Al2Co5 [R-3m] by DFT (PBEsol) → net moment 0.89 μB/atom
Pd2FeMn3 [P4/mmm] by r2SCAN meta-GGA → net moment 2.48 μB/atom
Ni5Pr [P6/mmm], (0001) biaxial strain, ε = +0.8% by MGGAC (remark: doubtful) → net moment 0.63 μB/atom
Co6TiSi5 [Cmmm], at a pressure of 3 GPa by DFT (PBEsol) → net moment 0.00 μB/atom
Sn2Mn2Lu [I4/mmm] by rev-vdW-DF2 (remark: not the ground state) → net moment 0.00 μB/atom
Mn2Co4GeSb [P4/mmm] by HSE06 hybrid DFT → net moment 1.41 μB/atom
Co2Au9Mn [P4/mmm] by DFT (PBEsol) → net moment 0.64 μB/atom
ScMn2B6 [Immm], spins alternating (010) planes by r2SCAN meta-GGA → net moment 0.00 μB/atom